Q: What does hybrid DFT (HSE06) give for a substitutional As dopant complexed with a substitutional Zn dopant in c-silicon (charge +1, spin 1, about C3v symmetry, nucleus: Si with 4 Si at 2.35 to 2.36 Å, 7.7 Å from the atom with the most spin, mean of 6 alike) (remark: the ground state is unsure; probably depends on the cell's size)?
A: The net spin within the atom's Voronoi cell is 0.015 electrons, the p-projected spin magnetization within the atom's PAW sphere is 0.007 electrons and the d contribution to the site's PAW-sphere spin magnetisation is 0.001 electrons.

Q: What does PBEsol on HSE06 geometries give for Ti on Si's site next to a vacancy of Si in 4H-SiC [P63mc] (4H polytype, charge -3, spin 1/2, on the hexagonal site of Si and the quasi-cubic site of Si, about C1 symmetry, nucleus: Si with 4 C at 1.83 to 1.91 Å, 1.83 Å from the atom with the most spin, the lower in isotropic coupling's size of 2 such)?
A: The net spin within the atom's Voronoi cell is 0.013 electrons.

Task: estimate the r²SCAN on HSE06 geometries result for C replacing O complexed with C replacing O in m-hafnia (charge -1, spin 1/2, on the O site with 4 Hf at a mean 2.20 Å and the O site with 3 Hf at a mean 2.08 Å, about C1 symmetry, nucleus: C with 1 C at 1.47 Å and 3 Hf at 2.14 to 2.23 Å, part of the defect and with the most spin).
Answer: net spin within the atom's Voronoi cell 0.408 electrons

Q: What does PBEsol on HSE06 geometries give for C in an interstitial position in beta-silicon nitride (charge +1, spin 1/2, about C1 symmetry, nucleus: Si with 4 N at 1.70 to 1.74 Å, 2.42 Å from the atom with the most spin)?
A: The net spin within the atom's Voronoi cell is 0.026 electrons.